DFT results

K2Co3V2O10H2 [C2/m], absolute temperature 300 K by r2SCAN+U → lattice thermal conductivity along the a axis within a single 100 nm grain 1.4 W/(m·K), single-grain lattice thermal conductivity κl (b axis, 100 nm grain) 3.0 W/(m·K), lattice thermal conductivity along the c axis within a single 100 nm grain 3.2 W/(m·K)